DFT results

[PBEsol] CuKS in Pnma: magnetic moment = 0.00 μB per atom
[r2SCAN] CdNa₂O₂ in P-1: magnetic moment = 0.00 μB per atom
[r2SCAN] AgAuNa₂S₂ in C2/c: magnetic moment = 0.00 μB per atom
[r2SCAN] NiTl₂Y₆ in Immm: magnetic moment = 0.00 μB per atom
[r2SCAN] ClLiO₃ in P1: magnetic moment = 0.00 μB per atom
[r2SCAN] Na₂O₃Zr in C2/m: magnetic moment = 0.00 μB per atom
[r2SCAN+U] BiFeO₃ in Ima2: magnetic moment = 0.00 μB per atom [observed: BiFeO3 (perovskite): saturation moment per atom 0.01 μB (in a saturating field, 5 K, weak ferromagnetism of canted antiferromagnet, epitaxial film, SQUID magnetometry)]
[r2SCAN+rVV10] ClHTi in R-3m (remark: the magnetic order is undecided): magnetic moment = 0.04 μB per atom
[r2SCAN] SrZnGe in P63/mmc: magnetic moment = 0.00 μB per atom
[r2SCAN] scheelite-type O₄PbW in I4₁/a: magnetic moment = 0.00 μB per atom
[r2SCAN+rVV10] AgCl₆Cs₂Hg in I4/mmm: magnetic moment = 0.00 μB per atom
[r2SCAN] CFe₂Ga₂Lu₂ in C2/m: magnetic moment = 0.00 μB per atom
[r2SCAN] Cd3Si13P12Cl10 in P31m: magnetic moment = 0.00 μB per atom
[r2SCAN] PtW in Pmma: magnetic moment = 0.00 μB per atom
[r2SCAN] Al₂Hf₆Pt in P-62m: magnetic moment = 0.00 μB per atom
[r2SCAN+D4] Hg7Al2Br8 in P-1: magnetic moment = 0.00 μB per atom
[r2SCAN] Ba3Nb4O12 in P4mm: magnetic moment = 0.00 μB per atom
[r2SCAN] Cr₃V in Fm-3m: magnetic moment = 0.12 μB per atom
[r2SCAN] CsCu₃Se₂ in P-3m1: magnetic moment = 0.00 μB per atom
[r2SCAN+U] Co₂KO₄ in I-4: magnetic moment = 0.14 μB per atom
[r2SCAN] Cs2NaFe(CN)6 in P21/c (remark: the magnetic order is undecided): magnetic moment = 0.06 μB per atom
[r2SCAN] MnOsY in Imma: magnetic moment = 0.00 μB per atom
[r2SCAN+U] O₈Rb₃V in I-42m: magnetic moment = 0.00 μB per atom
[r2SCAN] AsLiMn₄S₃ in P3m1: magnetic moment = 0.00 μB per atom
[r2SCAN+U+rVV10] B₂MnO₄ in I-4: magnetic moment = 0.00 μB per atom
[PBE] PbSe in C2/m: magnetic moment = 0.00 μB per atom
[r2SCAN] NiO₂Zn in I4₁/amd: magnetic moment = 0.00 μB per atom
[HSE06] ordered K₀.₅Li₀.₅F in I4₁/amd: magnetic moment = 0.00 μB per atom
[PBE] Ag₉In₃Tm₄ in Pm-3m (remark: 4f moments left out): magnetic moment = 0.00 μB per atom
[r2SCAN+D4] Bi₂O₂Se in P-3m1: magnetic moment = 0.00 μB per atom
[PBE] FeH₆K₂Sr in Fm-3m: magnetic moment = 0.00 μB per atom
[r2SCAN] B₆Cs₂H₆ in Fm-3m: magnetic moment = 0.00 μB per atom